Calculated properties

NbNi$_4$Ag intermetallic [No. 216]
functional: PET-OMat-S (machine-learned potential)
shear modulus (Hill average): 89.51 GPa
Young's modulus (Hill average): 231.7 GPa
elastic constant C11: 281.7 GPa
elastic constant C12: 140.5 GPa
elastic constant C44: 104.9 GPa
highest zone-centre vibration of the computed cell: 389.7 cm⁻¹

Sc$_3$Ru$_2$PdIn$_3$ intermetallic [No. 189]
functional: PET-OMAD-S (machine-learned potential)
shear modulus (Hill average): 30.54 GPa
Young's modulus (Hill average): 84.25 GPa
elastic constant C11: 162.9 GPa
elastic constant C12: 119.4 GPa
elastic constant C13: 96.96 GPa
elastic constant C33: 122.5 GPa

Cu2SiSeTe2 [Cmc21]
functional: MACE-MPA-0 (machine-learned potential)
shear modulus (Hill average): 17.37 GPa
Young's modulus (Hill average): 46.45 GPa
highest zone-centre vibration of the computed cell: 321.2 cm⁻¹
Poisson's ratio (Hill average): 0.337
longitudinal speed of sound in a polycrystal: 3.603 km/s
transverse speed of sound in a polycrystal: 1.786 km/s

tetragonal Cs₂TaCl₄I₂ [I4/mmm]
functional: GGA-PBEsol
shear modulus (Hill average): 6.29 GPa
Young's modulus (Hill average): 15.84 GPa
elastic constant C11: 22.85 GPa
elastic constant C12: 6.06 GPa
elastic constant C13: 7.34 GPa
elastic constant C33: 13.77 GPa

PtCu$_2$Ni$_4$ intermetallic [No. 2]
functional: PET-OMat-S (machine-learned potential)
shear modulus (Hill average): 70.93 GPa
Young's modulus (Hill average): 189.0 GPa
highest zone-centre vibration of the computed cell: 249.4 cm⁻¹
energy of mixing from PtNi6 and PtCu6 in the R-3 structure: 27.92 meV/atom
Poisson's ratio (Hill average): 0.332
longitudinal speed of sound in a polycrystal: 5.019 km/s

ordered In$_{0.5}$Ga$_{0.5}$S$_{0.75}$Se$_{0.25}$ [No. 8]
functional: SevenNet-0+D3(BJ) (machine-learned potential)
shear modulus (Hill average): 13.64 GPa
Young's modulus (Hill average): 35.87 GPa
Poisson's ratio (Hill average): 0.315

cadmium magnesium zinc telluride (CdMg$_4$ZnTe$_6$) [No. 8]
functional: SevenNet-l3i5+D3(BJ) (machine-learned potential)
shear modulus (Hill average): 11.56 GPa
Young's modulus (Hill average): 31.65 GPa
highest zone-centre vibration of the computed cell: 256.0 cm⁻¹
energy of mixing from CdZn5Te6 and CdMg5Te6 in the Cm structure: 6.079 meV/atom
Poisson's ratio (Hill average): 0.369
longitudinal speed of sound in a polycrystal: 3.546 km/s

BiSeI [No. 11]
functional: PET-OMat-S+D3(BJ) (machine-learned potential)
shear modulus (Hill average): 7.78 GPa
Young's modulus (Hill average): 20.29 GPa
Poisson's ratio (Hill average): 0.304

CsMoTeO6 [P312]
functional: PET-OMat-S (machine-learned potential)
shear modulus (Hill average): 15.28 GPa
Young's modulus (Hill average): 41.32 GPa
elastic constant C11: 118.4 GPa
elastic constant C12: 90.59 GPa
elastic constant C13: 14.42 GPa
elastic constant C33: 42.43 GPa

Mg$_6$Ca$_3$Sb$_2$PAs$_3$ [No. 157]
functional: PET-OMAD-S+D3(BJ) (machine-learned potential)
shear modulus (Hill average): 36.05 GPa
Young's modulus (Hill average): 88.03 GPa
highest zone-centre vibration of the computed cell: 327.8 cm⁻¹
energy of mixing from CaMg2PAs and CaMg2SbAs in the P3m1 structure: 3.037 meV/atom
Poisson's ratio (Hill average): 0.221
longitudinal speed of sound in a polycrystal: 5.233 km/s

Ga$_2$La$_6$BC [No. 8]
functional: SevenNet-0 (machine-learned potential)
shear modulus (Hill average): 9.10 GPa
Young's modulus (Hill average): 25.17 GPa
highest zone-centre vibration of the computed cell: 319.4 cm⁻¹
Poisson's ratio (Hill average): 0.383
longitudinal speed of sound in a polycrystal: 2.857 km/s
transverse speed of sound in a polycrystal: 1.246 km/s

ordered CdS$_{0.2}$Te$_{0.2}$Se$_{0.6}$ [No. 6]
functional: Stillinger-Weber (force field)
shear modulus (Hill average): 29.40 GPa
Young's modulus (Hill average): 74.24 GPa
highest zone-centre vibration of the computed cell: 351.8 cm⁻¹
energy of mixing from Cd5STe4 and Cd5SSe4 in the Cm structure: 7.806 meV/atom
Poisson's ratio (Hill average): 0.263
longitudinal speed of sound in a polycrystal: 4.026 km/s

Fe$_7$Co intermetallic [No. 139]
functional: MEAM (force field)
shear modulus (Hill average): 82.13 GPa
Young's modulus (Hill average): 214.7 GPa
elastic constant C11: 332.1 GPa
elastic constant C12: 69.31 GPa
elastic constant C13: 152.6 GPa
elastic constant C33: 252.2 GPa

Ag$_8$Ga intermetallic [No. 139]
functional: SevenNet-l3i5 (machine-learned potential)
shear modulus (Hill average): 15.81 GPa
Young's modulus (Hill average): 44.69 GPa
elastic constant C11: 110.3 GPa
elastic constant C12: 68.59 GPa
elastic constant C13: 77.88 GPa
elastic constant C33: 101.6 GPa

RuPdGaAl intermetallic [No. 216]
functional: MACE-MPA-0 (machine-learned potential)
shear modulus (Hill average): 69.67 GPa
Young's modulus (Hill average): 186.5 GPa
elastic constant C11: 260.7 GPa
elastic constant C12: 158.6 GPa
elastic constant C44: 85.78 GPa
Poisson's ratio (Hill average): 0.339

Zn4SeSTe2 [I-4]
functional: PET-MAD-S 1.6+D3(BJ) (machine-learned potential)
shear modulus (Hill average): 27.30 GPa
Young's modulus (Hill average): 70.80 GPa
highest zone-centre vibration of the computed cell: 291.5 cm⁻¹
energy of mixing from Zn2SeTe and Zn2STe in the I-42d structure: 1.393 meV/atom
Poisson's ratio (Hill average): 0.297
longitudinal speed of sound in a polycrystal: 4.182 km/s